Calculated properties

[r²SCAN] Cd at the Σ9 (221)[1-10] symmetric tilt grain boundary in fcc Al, most stable site, one solute atom per 0.96 nm²: shortest Cd-Al distance from the solute = 2.71 Å, Bader charge of the Cd solute = -0.56 e, Voronoi volume of the Cd solute = 18.8 Å³